When MoZr2CuN4 in #11 is calculated with r2SCAN, the formation enthalpy is -1.04 eV per atom.
When IrMnCsH6 in #19 is calculated with r2SCAN, the calculated electronic band gap is 2.62 eV.